formula	space group	case	theory	remark	result
B1-MoN	Fm-3m	-	DFT-PBEsol	-	N(E) within ~0.2 eV of E<sub>F</sub> 0.817 states/eV per atom; Fermi-surface average of v<sub>F</sub> 6.193 10⁵ m/s; ΔE relative to the NiAs-type structure 393.3 meV atom⁻¹
AlGaNSb	P-6m2	-	DFT-PBE	-	N(E) within ~0.2 eV of E<sub>F</sub> 0.507 states/eV per atom; Fermi-surface average of v<sub>F</sub> 3.722 10⁵ m/s
SnGePb6	P-42m	+1.5% biaxial strain in the (001) plane, other dimensions held	DFT-PBEsol	-	N(E) within ~0.2 eV of E<sub>F</sub> 0.275 states/eV per atom
LaVZn<sub>2</sub>	P4/mmm	-	WC	not the ground state; doubtful	N(E) within ~0.2 eV of E<sub>F</sub> 0.984 states/eV per atom
HgInNaSc	P4/nmm	-	DFT (r2SCAN)	-	N(E) within ~0.2 eV of E<sub>F</sub> 0.494 states/eV per atom
GeSn	F-43m	-3% equibiaxial strain in (001)	DFT (LDA)	-	N(E) within ~0.2 eV of E<sub>F</sub> 0.022 states/eV per atom; strain energy 16.35 meV atom⁻¹; average in-plane stress (tensile positive) -3.341 GPa
Be<sub>2</sub>GeLiSn	P4/nmm	using the LiBe<sub>2</sub>PbGe cell parameters	DFT-PBEsol	doubtful	N(E) within ~0.2 eV of E<sub>F</sub> 0.172 states/eV per atom
LaFe3Sn2	P6/mmm	-	PBE+rVV10L	-	N(E) within ~0.2 eV of E<sub>F</sub> 0.980 states/eV per atom; spin polarisation in the vicinity of the Fermi level -19.83 %; highest spin moment of any atom 2.355 Bohr magnetons
WReS2Se2	No. 187	-	DFT (r2SCAN)	-	N(E) within ~0.2 eV of E<sub>F</sub> 0.307 states/eV per atom; spin polarisation in the vicinity of the Fermi level 58.68 %; highest spin moment of any atom 0.613 Bohr magnetons
IrSi<sub>2</sub>Ti	Pmn2<sub>1</sub>	-	DFT-PBE	-	N(E) within ~0.2 eV of E<sub>F</sub> 0.534 states/eV per atom
epsilon-NTa	P-62m	+3% equibiaxial strain in (0001), other strain components zero	rVV10	-	N(E) within ~0.2 eV of E<sub>F</sub> 0.100 states/eV per atom
NiAs-type TeZr	-	-	DFT-PBEsol	-	N(E) within ~0.2 eV of E<sub>F</sub> 0.317 states/eV per atom; ΔE (vs. Pnma phase) 8.05 meV atom⁻¹
AsCdClHg	P3m1	1.5 GPa	PBE+D3	-	N(E) within ~0.2 eV of E<sub>F</sub> 0.164 states/eV per atom
N<sub>2</sub>VW	Imm2	-3% [100] uniaxial strain	DFT (LDA)	-	N(E) within ~0.2 eV of E<sub>F</sub> 0.489 states/eV per atom; Fermi-surface average of v<sub>F</sub> 4.241 10⁵ m/s
MoNbS<sub>2</sub>Se<sub>2</sub>	P3m1	-	PBE+D3(BJ)	-	N(E) within ~0.2 eV of E<sub>F</sub> 0.466 states/eV per atom
CuMg4As3	P-6m2	-	DFT-PBE	-	N(E) within ~0.2 eV of E<sub>F</sub> 0.165 states/eV per atom
Ge<sub>2</sub>InScTe<sub>5</sub>	P3m1	4 GPa	DFT (LDA)	-	N(E) within ~0.2 eV of E<sub>F</sub> 0.431 states/eV per atom
CsCl-type AlPt	-	-	DFT-PBE	-	N(E) within ~0.2 eV of E<sub>F</sub> 0.341 states/eV per atom
Co<sub>2</sub>FeNi	P4/mmm	using the FePt<sub>2</sub>Ni cell parameters	DFT-PBE	-	N(E) within ~0.2 eV of E<sub>F</sub> 1.571 states/eV per atom; Fermi-surface average of v<sub>F</sub> 2.101 10⁵ m/s; spin polarisation in the vicinity of the Fermi level -79.46 %; highest spin moment of any atom 2.840 Bohr magnetons
MoReS<sub>4</sub>	P-6m2	2 GPa	rev-vdW-DF2	-	N(E) within ~0.2 eV of E<sub>F</sub> 0.505 states/eV per atom
K2OsI5Br	I4mm	-	DFT-PBE	-	N(E) within ~0.2 eV of E<sub>F</sub> 0.575 states/eV per atom; spin polarisation in the vicinity of the Fermi level -98.96 %; highest spin moment of any atom 1.284 Bohr magnetons
GaGe<sub>2</sub>SbTe<sub>5</sub>	P3m1	-	MS2	-	N(E) within ~0.2 eV of E<sub>F</sub> 0.280 states/eV per atom
RhPt	R-3m	-	DFT (LDA)	-	N(E) within ~0.2 eV of E<sub>F</sub> 1.701 states/eV per atom; Fermi-surface average of v<sub>F</sub> 4.230 10⁵ m/s
Nb<sub>3</sub>Sn	Pm-3n	using the Nb<sub>3</sub>Ge cell parameters	DFT-PBEsol	-	N(E) within ~0.2 eV of E<sub>F</sub> 1.322 states/eV per atom
C<sub>2</sub>GePb<sub>3</sub>	Imm2	-	r2SCAN+rVV10	-	N(E) within ~0.2 eV of E<sub>F</sub> 0.154 states/eV per atom
Sn2SiGe3	Imm2	-1% biaxial strain in the (001) plane	DFT-PBEsol	-	N(E) within ~0.2 eV of E<sub>F</sub> 0.058 states/eV per atom; strain energy 1.804 meV atom⁻¹; average in-plane stress (tensile positive) -1.040 GPa
HfP<sub>4</sub>W<sub>2</sub>Zr	Pmm2	-2.25% equibiaxial strain in (010)	SCAN	doubtful	N(E) within ~0.2 eV of E<sub>F</sub> 0.113 states/eV per atom
Au<sub>3</sub>In	Cmmm	-	DFT (r2SCAN)	doubtful	N(E) within ~0.2 eV of E<sub>F</sub> 0.231 states/eV per atom; Fermi-surface average of v<sub>F</sub> 13.06 10⁵ m/s
Sr2AsNbO6	P4/mmm	on the lattice of Sr2SbNbO6	DFT-PBEsol	-	N(E) within ~0.2 eV of E<sub>F</sub> 0.061 states/eV per atom
AuBiV2O6	Pmm2	-	DFT-PBE	-	N(E) within ~0.2 eV of E<sub>F</sub> 0.379 states/eV per atom; spin polarisation in the vicinity of the Fermi level 53.46 %; highest spin moment of any atom 0.490 Bohr magnetons
CoTi	Pm-3m	-	DFT (LDA)	-	N(E) within ~0.2 eV of E<sub>F</sub> 1.386 states/eV per atom; Fermi-surface average of v<sub>F</sub> 3.140 10⁵ m/s; highest spin moment of any atom 0.000 Bohr magnetons
CoNiSi<sub>2</sub>Ta<sub>2</sub>	R3m	+3.38% [11-20]/[1-100] shear strain	DFT-PBE	-	N(E) within ~0.2 eV of E<sub>F</sub> 0.507 states/eV per atom